First-principles data

[rev-vdW-DF2] reaction ring-C6* → chain-C6* on Si-terminated IrSi(011) (axes b < a < c), chain-C6: a chain of bare carbon atoms, ring-C6: a ring of bare carbon atoms: C–C separation in the transition state of the bond undergoing scission = 1.98 angstrom, rigid-slab imaginary frequency at the first-order saddle point, given as a positive number = 460 cm^-1, net adsorbate charge at the transition state from Bader analysis = -2.41 e, ΔE_ZPE‡ for the forward reaction = -0.07 eV
[rev-vdW-DF2] c-[CCH(O)CH2CH2CCHCH2CH]* → CCHCH2CHCCH2CH2CHO* on Ru(0001): C–C separation in the transition state of the bond undergoing scission = 2.00 angstrom, rigid-slab imaginary frequency at the first-order saddle point, given as a positive number = 428 cm^-1, net adsorbate charge at the transition state from Bader analysis = -1.16 e, ΔE_ZPE‡ for the forward reaction = -0.05 eV